DFT-r2SCAN predicts that orthorhombic Li5TcN4 (Pmmn) has a heat of formation of -0.70 eV/atom.
DFT-r2SCAN predicts that orthorhombic MnNpSe3 (Cmcm) has a heat of formation of -1.35 eV/atom.
DFT-r2SCAN gives tetragonal Sr2Ir3ZnSi4 (P-4m2) a heat of formation of -0.69 eV/atom.
r2SCAN+rVV10 predicts that monoclinic Rb2RuCl4F2 (C2/m) has a heat of formation of -1.92 eV/atom.
DFT-r2SCAN gives hexagonal HfCo2Ga3 (P6/mmm) a heat of formation of -0.28 eV/atom.
r2SCAN+rVV10 predicts that monoclinic C10H6Ag2N10O6 (C2/c) has a heat of formation of 0.04 eV/atom.
r2SCAN+rVV10 gives RbKZn2Sb2 (P-3m1) a heat of formation of -0.50 eV/atom.
DFT-r2SCAN gives MgTi2In2 (P4/mbm) a heat of formation of -0.05 eV/atom.
r2SCAN+rVV10 predicts that rhombohedral Tl8NpSe6 (R-3) has a heat of formation of -0.67 eV/atom.
DFT-r2SCAN predicts that MoNiAu2 (P4mm) has a heat of formation of 0.09 eV/atom.
DFT-r2SCAN predicts that Li6MgH8 (Fm-3m) has a heat of formation of -0.41 eV/atom.
r2SCAN+rVV10 gives monoclinic C12H15NO5S (P2_1) a heat of formation of -0.35 eV/atom.